At the r²SCAN level, C₂₄H₂₈O₁₁S₂ (#5) shows a r2SCAN Eg w/o SOC of 4.29 eV.
At the r²SCAN level, Fr₂P₂S₆ (#71) shows a r2SCAN Eg w/o SOC of 2.22 eV.
At the r²SCAN level, AgBi2RhO6 (R3) shows a r2SCAN Eg w/o SOC of 0.29 eV.
According to r²SCAN, Ca₂Al₃O₆F (#2) has a r2SCAN Eg w/o SOC of 5.27 eV.
At the r²SCAN level, KHgCl₃ (#12) shows a r2SCAN Eg w/o SOC of 3.10 eV.
According to r²SCAN, NbTeS₄ (#2) has a r2SCAN Eg w/o SOC of 0.51 eV.
At the r²SCAN level, KSrBi (#62) shows a r2SCAN Eg w/o SOC of 1.29 eV.
At the r²SCAN level, PbLu₂F₈ (#12) shows a r2SCAN Eg w/o SOC of 6.14 eV.
According to r²SCAN, K2Cu2GeS4 (P2/c) has a r2SCAN Eg w/o SOC of 1.70 eV. In the lab, K2Cu2GeS4 (monoclinic) shows a band gap of 2.3 eV (single crystal).
At the r²SCAN level, Pb₃GeBr₆Cl₂ (#12) shows a r2SCAN Eg w/o SOC of 2.45 eV.
At the r²SCAN level, C₃H₇NO₂ (#19) shows a r2SCAN Eg w/o SOC of 5.69 eV.
According to r²SCAN, RbTl₄Br₂Cl₃ (#71) has a r2SCAN Eg w/o SOC of 2.91 eV.